Calculated properties

With GGA-PBEsol, we obtain for the W-doped (11-21)[1-100] symmetric tilt GB in hcp Ru (solute coverage of one atom per 0.84 nm²) (remark: the same calculation in r2SCAN missed its lab check) an energy change on moving the solute from a substitutional site in bulk Ru to the most stable segregation site of -0.17 eV.